First-principles data

lanthanum nickel silver carbide La$_2$NiAgC (P4/mmm, #123) by r²SCAN -> volume 21.4 Å3/atom
cesium potassium iridium oxide Cs$_2$KIrO$_6$ (Fm-3m, #225) by r²SCAN -> volume 18.1 Å3/atom